DFT-r2SCAN run on potassium sodium hexafluorosilicate (F-43m) finished: high-frequency dielectric constant ε∞ = 1.79, frequency of the lowest-lying optical mode = 71 1/cm, highest Γ-point phonon frequency including LO–TO splitting = 810 1/cm, polar coupling factor 1/ε(∞) − 1/ε(0) = 0.320
DFT-r2SCAN run on KAlSi2O6 (P21) finished: high-frequency dielectric constant ε∞ = 2.25, frequency of the lowest-lying optical mode = 69 1/cm, highest Γ-point phonon frequency including LO–TO splitting = 1189 1/cm, polar coupling factor 1/ε(∞) − 1/ε(0) = 0.259 [experiment: KAlSi2O6 (leucite, I41/a): electronic permittivity = 2.27 (above 10^12 Hz)]
DFT-r2SCAN run on Tl2ZnBr4 (Pnma) finished: high-frequency dielectric constant ε∞ = 4.12
DFT-r2SCAN run on KLaO2 (P4/nmm) finished: high-frequency dielectric constant ε∞ = 2.95
DFT-HSE06 run on Ra2PbF6 (Imm2) finished: high-frequency dielectric constant ε∞ = 2.44, frequency of the lowest-lying optical mode = 61 1/cm, highest vibrational frequency = 332 1/cm
DFT-r2SCAN run on NaScTi2N4 (R-3m) finished: high-frequency dielectric constant ε∞ = 9.32, frequency of the lowest-lying optic mode at the zone centre = 99 1/cm, highest Γ-point phonon frequency including LO–TO splitting = 704 1/cm, lowest IR-active phonon frequency = 139 1/cm, Δn(0) = 5.15
DFT-r2SCAN run on K2TeSe2 (Cmc21) finished: high-frequency dielectric constant ε∞ = 6.98, frequency of the lowest-lying optic mode at the zone centre = 54 1/cm, highest Γ-point phonon frequency including LO–TO splitting = 218 1/cm
DFT-r2SCAN run on CsTaF6 (Pa-3) finished: high-frequency dielectric constant ε∞ = 2.06, frequency of the lowest-lying optic mode at the zone centre = 14 1/cm, highest Γ-point phonon frequency including LO–TO splitting = 686 1/cm
DFT-r2SCAN run on SnSO4 (Pnma) finished: high-frequency dielectric constant ε∞ = 3.18, frequency of the lowest-lying optic mode at the zone centre = 23 1/cm, highest Γ-point phonon frequency including LO–TO splitting = 1249 1/cm
DFT-r2SCAN run on ordered Cs0.5K0.5ScO2 (Pm) finished: high-frequency dielectric constant ε∞ = 3.90, frequency of the lowest-lying optic mode at the zone centre = 77 1/cm, highest Γ-point phonon frequency including LO–TO splitting = 606 1/cm, mean polar phonon frequency = 214 1/cm, ionic contribution to the static dielectric constant = 15.1
DFT-r2SCAN run on potassium hexafluorostannate(IV) (P4_2/mnm) finished: high-frequency dielectric constant ε∞ = 1.83, frequency of the lowest-lying optic mode at the zone centre = 19 1/cm, highest Γ-point phonon frequency including LO–TO splitting = 589 1/cm, mean polar phonon frequency = 113 1/cm
DFT-r2SCAN run on Tl2AgCuS2 (P21/m) finished: high-frequency dielectric constant ε∞ = 10.81, frequency of the lowest-lying optical mode = 19 1/cm, highest Γ-point phonon frequency including LO–TO splitting = 318 1/cm, ν(Cu) for oscillation in unison with its own images = 135 1/cm